First-principles data

| formula | symmetry | theory | bulk modulus B [GPa] |
|---|---|---|---|
| V2Co3NiSi6 | R3m | MACE-MPA-0 (machine-learned potential) | 155 |
| trigonal C2Ge2Nb3Ti | P3m1 | PET-MAD-S 1.6 (machine-learned potential) | 170 |
| tetragonal Hf5Ir4Pd | P4/mmm | PET-MAD-S 1.6 (machine-learned potential) | 181 |
| tetragonal Ga5HfIr | P4/mmm | PBEsol | 125 |